First-principles data

Compound, Case, Functional, Remark, Result
fcc Ir(100) with one surface Ir vacancy per cell, 118 Å² surface cell, r2SCAN + Boltzmann transport, this method missed its lab check, "diffuse scattering fraction 1 - p (0 for specular scattering) 0.529; resistivity size-effect coefficient per surface, Δρ × t, thick-film limit 3.92 μΩ cm nm; diffuse scattering cross section per defect 31.0 Å²; Δ(ρt)/nd with nd in nm⁻² (clean surface as reference) 2.30 μΩ cm nm"
F/Rh(100) (fcc) with one F adatom per cell, 116 Å² surface supercell, LAK + Boltzmann transport, the same calculation in r2SCAN missed its lab check, "diffuse scattering fraction 1 - p (0 for specular scattering) 0.539; resistivity size-effect coefficient per surface, Δρ × t, thick-film limit 3.56 μΩ cm nm; diffuse scattering cross section per defect 11.5 Å²; Δ(ρt)/nd with nd in nm⁻² (clean surface as reference) 0.76 μΩ cm nm"
"Ti-covered hcp Ru(0001), coverage of one Ti atom per surface cell", 101 Å² surface supercell, LAK + Boltzmann transport, the same calculation in r2SCAN missed its lab check, "diffuse scattering fraction 1 - p (0 for specular scattering) 0.438; resistivity size-effect coefficient per surface, Δρ × t, thick-film limit 3.14 μΩ cm nm; diffuse scattering cross section per defect 40.8 Å²; Δ(ρt)/nd with nd in nm⁻² (clean surface as reference) 2.93 μΩ cm nm"
single Ti atom adsorbed on the bcc Mo(110) surface in each periodic cell, 112 Å² surface supercell, r2SCAN + Boltzmann transport, this method missed its lab check, "diffuse scattering fraction 1 - p (0 for specular scattering) 0.434; (ρ_film − ρ0)·t/2 for a thick film with two identical surfaces, averaged over current directions 4.58 μΩ cm nm; excess resistivity × film thickness per surface, thick-film limit, for current flow along [001] 5.26 μΩ cm nm; excess resistivity × film thickness per surface, thick-film limit, for current flow along [1-10] 3.89 μΩ cm nm; diffuse scattering cross section per defect 36.9 Å²; Δ(ρt)/nd with nd in nm⁻² (clean surface as reference) 3.88 μΩ cm nm"